{"formula": "bismuth sulphide", "sg": "C2/m", "xc": "r2SCAN shifted to the HSE06 gap+SOC", "computed absorption edge offset above Eg [eV]": 0.53, "photon energy hν at the 10 per micron onset of direct absorption [eV]": 1.67, "direct contribution to the absorption coefficient at 589 nm [per μm]": 27, "maximum theoretical PV efficiency for a 0.5-micrometer-thick absorber (direct absorption only) [%]": 15.5}